First-principles data

Calculations on orthorhombic MnFeGa [Pnma, orthorhombic] with DFT (PBEsol) yield a spin-resolved e-ph coupling parameter λ (minority spin) of 0.26 and a minority-spin transport electron-phonon coupling constant of 0.26.
Calculations on tetragonal La2Au3GaAl4 [P-4m2, tetragonal] with r2SCAN meta-GGA yield a total e–ph coupling constant of 0.36, a proportion of the total e-ph coupling strength λ carried by the three lowest-lying branches of 24 %, a superconducting critical temperature T_c of 0.00 K, a T_c (anisotropic) of 0.00 K, a renormalized Sommerfeld coefficient γ_0(1 + λ_ep) of 11 mJ/(K² mol of formula units) and a spin-summed density of states at the Fermi energy of 0.35 per eV per atom.
Calculations on orthorhombic BaSi [Cmcm, orthorhombic] with r2SCAN meta-GGA yield a total e–ph coupling constant of 0.16, a proportion of the total e-ph coupling strength λ carried by the three lowest-lying branches of 29 %, a superconducting critical temperature T_c of 0.00 K, a T_c (anisotropic) of 0.00 K, a renormalized Sommerfeld coefficient γ_0(1 + λ_ep) of 1.4 mJ/(K² mol of formula units) and a spin-summed density of states at the Fermi energy of 0.26 per eV per atom.
With PBEsol + spin-orbit coupling, we obtain for fluorite PaO2 a total e–ph coupling constant of 0.35, a proportion of the total e-ph coupling strength λ carried by the three lowest-lying branches of 28 %, a superconducting critical temperature T_c of 0.16 K, a T_c (anisotropic) of 0.63 K, a McMillan T_c of 0.20 K and an Allen–Dynes T_c of 0.20 K.
Calculations on TiPt8 [I4/mmm] with PBEsol + spin-orbit coupling yield a total e–ph coupling constant of 0.32, a proportion of the total e-ph coupling strength λ carried by the three lowest-lying branches of 19 %, a superconducting critical temperature T_c of 0.00 K, a T_c (anisotropic) of 0.00 K, a renormalized Sommerfeld coefficient γ_0(1 + λ_ep) of 27 mJ/(K² mol of formula units) and a spin-summed density of states at the Fermi energy of 0.96 per eV per atom.
With r2SCAN meta-GGA, we obtain for orthorhombic Y3Sc2Cu3 [Immm, orthorhombic] a total e–ph coupling constant of 0.51, a proportion of the total e-ph coupling strength λ carried by the three lowest-lying branches of 20 %, a superconducting critical temperature T_c of 1.1 K, a T_c (anisotropic) of 1.3 K, a McMillan T_c of 1.3 K and an Allen–Dynes T_c of 1.3 K.
Calculations on Zr5C3As2 [R-3m] with r2SCAN meta-GGA yield a total e–ph coupling constant of 0.52, a proportion of the total e-ph coupling strength λ carried by the three lowest-lying branches of 10 %, a superconducting critical temperature T_c of 2.5 K, a T_c (anisotropic) of 2.8 K, a McMillan T_c of 2.9 K and an Allen–Dynes T_c of 2.9 K.
Calculations on ThMg2 [Fd-3m] with PBEsol + spin-orbit coupling yield a total e–ph coupling constant of 0.48, a proportion of the total e-ph coupling strength λ carried by the three lowest-lying branches of 48 %, a superconducting critical temperature T_c of 0.47 K, a T_c (anisotropic) of 0.48 K, a McMillan T_c of 0.52 K and an Allen–Dynes T_c of 0.54 K.
With r2SCAN meta-GGA, we obtain for Y2Sn5 [Pmmn] a total e–ph coupling constant of 0.43, a proportion of the total e-ph coupling strength λ carried by the three lowest-lying branches of 10 %, a superconducting critical temperature T_c of 0.38 K, a T_c (anisotropic) of 0.42 K, a McMillan T_c of 0.44 K and an Allen–Dynes T_c of 0.44 K.
Calculations on Fe3Ge [Pm-3m] with DFT (PBEsol) yield a spin-resolved e-ph coupling parameter λ (minority spin) of 0.67 and a minority-spin transport electron-phonon coupling constant of 0.65.
With r2SCAN meta-GGA, we obtain for TbRu2Si2 [I4/mmm] a total e–ph coupling constant of 0.29, a proportion of the total e-ph coupling strength λ carried by the three lowest-lying branches of 25 %, a T_c (superconducting, no 4f moments) of 0.00 K, a SC transition temperature including gap anisotropy in the absence of 4f moments of 0.00 K, a renormalized Sommerfeld coefficient γ_0(1 + λ_ep) of 6.2 mJ/(K² mol of formula units) and a spin-summed density of states at the Fermi energy of 0.41 per eV per atom.
With r2SCAN meta-GGA, we obtain for NiCu3 [C2/m] a total e–ph coupling constant of 0.10, a proportion of the total e-ph coupling strength λ carried by the three lowest-lying branches of 32 %, a superconducting critical temperature T_c of 0.00 K, a T_c (anisotropic) of 0.00 K, a renormalized Sommerfeld coefficient γ_0(1 + λ_ep) of 5.0 mJ/(K² mol of formula units) and a spin-summed density of states at the Fermi energy of 0.48 per eV per atom.